First-principles data

crystal; symmetry; case; theory; electron-phonon coupling λ
NbBeSi; P63/mmc; spin-orbit: if heavy; linear response in r2SCAN; 0.40
NiAlSi; P42/mmc; spin-orbit: if heavy; linear response in r2SCAN; 0.23
La2Cu2In intermetallic; P4/mbm; -; linear response in r2SCAN; 0.70
strontium calcium aluminum silicide SrCa3Al4Si4; P-6m2; -; linear response in PBEsol; 1.40
molybdenum technetium silicide MoTc4Si3; C2/m; -; linear response in r2SCAN; 1.11
ruthenium copper hydride RuCu7H6; Fm-3m; spin-orbit: if heavy; linear response in r2SCAN; 0.68
Sr2AlSn3; R3m; -; linear response in r2SCAN; 0.35
Nb6SbSi; F4132; -; linear response in r2SCAN; 0.82